First-principles data

We ran r2SCAN+rVV10 on a top Sn atom (originally bonded to 6 F) carrying 1 H (the surface has 1 F fewer) on SnF4(001) (1.65 nm² cell) (remark: a state may be metastable) and found that its Bader charge of the Sn atom is 2.50 e, its outward displacement of the Sn atom is 0.13 angstrom, its minimum Sn-surface bond length is 2.07 angstrom and its CN of Sn to the surface (remaining bonds, excluding ligands) is 4.